Calculations on Ge$_{3}$N$_{4}$ (I$\bar{4}$3d) with GGA-PBEsol yield a highest zone-centre vibration of the computed cell of 833.8 cm⁻¹.
With PET-MAD-S 1.6 (machine-learned potential), we obtain for AgAuCu$_{2}$Al$_{8}$ (C222) a highest zone-centre vibration of the computed cell of 312.3 cm⁻¹.
With GFN1-xTB (tight binding), we obtain for SnSi$_{7}$ (P$\bar{4}$3m) a highest zone-centre vibration of the computed cell of 445.9 cm⁻¹ and an energy of mixing from Si and Sn in the Fd-3m structure of 32.45 meV/atom.
Calculations on Cs3SnPb2Br9 (P-3m1) with MACE-MPA-0 (machine-learned potential) yield a highest zone-centre vibration of the computed cell of 179.3 cm⁻¹.
Calculations on Pt$_{4}$Ag$_{4}$MgPb$_{3}$ (Pmm2) with MACE-MPA-0 (machine-learned potential) yield a highest zone-centre vibration of the computed cell of 210.6 cm⁻¹.
With SevenNet-0 (machine-learned potential), we obtain for InGa3P2As2 (Fmm2) a highest zone-centre vibration of the computed cell of 324.7 cm⁻¹ and an energy of mixing from In2PAs and Ga2PAs in the P-4m2 structure of 9.854 meV/atom.
Calculations on Zn$_{2}$SiGeN$_{4}$ (P2$_{1}$) with r²SCAN yield a highest zone-centre vibration of the computed cell of 873.2 cm⁻¹ and an energy of mixing from ZnGeN2 and ZnSiN2 in the P21/c structure of 2.534 meV/atom.
With GGA-PBE, we obtain for Cs2GeF6 (Fm-3m) a highest zone-centre vibration of the computed cell of 552.2 cm⁻¹.
Calculations on In$_{2}$AsP (P$\bar{4}$m2) with GGA-PBE yield a highest zone-centre vibration of the computed cell of 289.5 cm⁻¹ and an energy of mixing from InP and InAs in the F-43m structure of 7.145 meV/atom.
Calculations on Ga$_{4}$SbP$_{3}$ (P$\bar{4}$3m) with optB88-vdW yield a highest zone-centre vibration of the computed cell of 323.8 cm⁻¹ and an energy of mixing from GaSb and GaP in the F-43m structure of 57.97 meV/atom.
With GGA-PBE, we obtain for NaMgVO$_{4}$ (Cmcm) a highest zone-centre vibration of the computed cell of 908.7 cm⁻¹.
Calculations on LiY3S3TeSe (P-6) with MACE-MPA-0 (machine-learned potential) yield a highest zone-centre vibration of the computed cell of 449.8 cm⁻¹ and an energy of mixing from LiY3S3Se2 and LiY3S3Te2 in the P-62m structure of -3.874 meV/atom.
With SevenNet-l3i5 (machine-learned potential), we obtain for Mg2SnO2Se2 (Cm) a highest zone-centre vibration of the computed cell of 696.8 cm⁻¹.
Calculations on CaMgCo$_{4}$O$_{8}$ (Amm2) with DFT-LDA yield a highest zone-centre vibration of the computed cell of 675.5 cm⁻¹.
Calculations on Cd$_{3}$Se$_{2}$S (Cc) with PET-OMAD-S+D3(BJ) (machine-learned potential) yield a highest zone-centre vibration of the computed cell of 285.7 cm⁻¹ and an energy of mixing from CdSe and CdS in the F-43m structure of 1.983 meV/atom.
Calculations on TiGeO$_{4}$ (Pnc2) with GGA-PBEsol yield a highest zone-centre vibration of the computed cell of 794.6 cm⁻¹ and an energy of mixing from GeO2 and TiO2 in the Pbcn structure of 8.986 meV/atom.
Calculations on Tl$_{2}$Ga$_{2}$Se$_{2}$TeS (Fmm2) with GGA-PBEsol yield a highest zone-centre vibration of the computed cell of 322.1 cm⁻¹.
Calculations on Sr$_{2}$CaMgF$_{8}$ (I4/mmm) with SevenNet-0 (machine-learned potential) yield a highest zone-centre vibration of the computed cell of 382.5 cm⁻¹.
Calculations on SnPb$_{3}$SSe$_{2}$Te (Pmmm) with GGA-PBEsol yield a highest zone-centre vibration of the computed cell of 180.3 cm⁻¹.
Calculations on Ga$_{4}$As$_{3}$P (P$\bar{4}$3m) with SevenNet-l3i5 (machine-learned potential) yield a highest zone-centre vibration of the computed cell of 318.7 cm⁻¹ and an energy of mixing from GaAs and GaP in the F-43m structure of -0.985 meV/atom.
Calculations on Na$_{3}$LiO$_{2}$ (Pn$\bar{3}$m) with GGA-PBEsol yield a highest zone-centre vibration of the computed cell of 400.3 cm⁻¹.
With MACE-MPA-0 (machine-learned potential), we obtain for Pb$_{4}$Hf$_{2}$ZrNbO$_{12}$ (I4/mmm) a highest zone-centre vibration of the computed cell of 758.4 cm⁻¹.
Calculations on YAlScGaN$_{4}$ (Cm) with MACE-MPA-0 (machine-learned potential) yield a highest zone-centre vibration of the computed cell of 664.4 cm⁻¹ and an energy of mixing from Y2ScGaN4 and Al2ScGaN4 in the Cm structure of 40.83 meV/atom.
Calculations on zinc-blende SiGe (F-43m) with AM05 yield a highest zone-centre vibration of the computed cell of 411.4 cm⁻¹ and an energy of mixing from Ge and Si in the Fd-3m structure of 20.56 meV/atom.